DFT results

r2SCAN+rVV10 run on 4H-SiC(000-1), with one H on each top C atom, after adsorbing 2.0 H per nm², reaction 1/2 H2(g) → H(surface), 0.98 nm² cell (remark: this method missed its lab check on metals; a rebuilt layer, which a real surface needn't reach; on the hexagonally stacked one of this polytype's two terraces) finished: mean reaction energy between zero coverage and this coverage = 0.32 eV
HSE06//r2SCAN+rVV10 run on Ge(110), with one H on each top Ge atom, after replacing 8.8 H per nm² by Br, reaction H(surface) + 1/2 Br2(g) → Br(surface) + 1/2 H2(g), 1.36 nm² cell (remark: r2SCAN+rVV10 missed its lab check on metals; a rebuilt layer, which a real surface needn't reach) finished: mean reaction energy between zero coverage and this coverage = -0.90 eV